DFT results

Y2O (space group P-3m1, trigonal)
functional: hybrid DFT (HSE06)
remark: doubtful: it includes the strain energy of another functional's geometry
E_f: -1.90 eV atom⁻¹

CSe2 (space group Pbcn, orthorhombic)
functional: DFT (LDA)
remark: doubtful
hole effective mass mh* harmonically averaged over directions: 1.030 m_0

CuCl2, 2D sheet, +2.4% uniaxial strain in its plane, at right angles to a shortest lattice vector
functional: DFT (r2SCAN)
remark: doubtful: the run may have ended in a false, metastable or unconverged electronic or spin state
work function φ: 6.72 eV

MnPb4 (space group Fmmm), -2% biaxial strain in the (001) plane
functional: DFT-PBEsol
remark: not the ground state
net magnetization: 0.00 Bohr magnetons per atom

MnCo2PtNi4 (space group P4/mmm)
functional: DFT (r2SCAN)
density of states N(E) averaged over approximately EF ± 0.2 eV: 0.702 states/eV per atom
near-EF spin polarization: -52.95 %
GH: 73.54 GPa
aggregate Young's modulus Y (VRH): 196.3 GPa
C11: 237.7 GPa
C12: 208.8 GPa

ordered Mg0.5Cd0.5Se (space group Cm, monoclinic)
functional: PET-OMat-S (machine-learned potential)
atomic volume: 28.4 Å^3/atom

KAuCdS2 (space group P2/c, monoclinic), -0.5% uniaxial strain along [100]
functional: vdW-DF
calculated band-gap energy: 2.22 eV

Ba2Cu2AsSbF2 (space group P4mm, tetragonal), -2.4% biaxial strain in the (001) plane
functional: DFT-PBEsol
remark: doubtful
elastic strain energy: 5.985 meV atom⁻¹

ordered InP0.375Sb0.625 (space group C222, orthorhombic)
functional: DFT-PBEsol
E_f: 0.07 eV atom⁻¹

TiGaCl6 (space group R-3, rhombohedral)
functional: PBEsol+DMFT
long-time d-shell moment in the paramagnet (maximum over sites): 0.847 Bohr magnetons
largest instantaneous d-shell magnetic moment: 1.442 Bohr magnetons

NbRu2Al6 (space group Fmmm, orthorhombic)
functional: DFT-PBEsol
density of states N(E) averaged over approximately EF ± 0.2 eV: 0.806 states/eV per atom
near-EF spin polarization: -2.19 %
largest atomic spin magnetic moment: 0.266 Bohr magnetons

Rb2AuRhF6 (space group Fm-3m), on the lattice of Rb2AgRhF6
functional: hybrid DFT (HSE06)
calculated band-gap energy: 2.74 eV